r2SCAN predicts that a crystal of GaP with beryllium doping of 10^17.7 per cm³, thermally annealed at 500 °C following 900 °C growth at anion share 0.45 under hydrogen at 10^−2 bar has a log₁₀ of the free-hole density nh in cm⁻³ of 17.64, an acceptor depth of 0.0392 eV and a supersaturation expressed as a chemical potential difference of -1.13 eV. r2SCAN predicts that a 4H-SiC sample with 10^20 aluminum impurity atoms per cubic centimeter, grown at an anion share of 1 and a temperature of 2175 °C has a log₁₀ of the free-hole density nh in cm⁻³ of 19.40, an acceptor depth of 0.160 eV, a log10 of the compensating charge concentration in cm⁻³ of 15.14 and a supersaturation expressed as a chemical potential difference of -0.661 eV.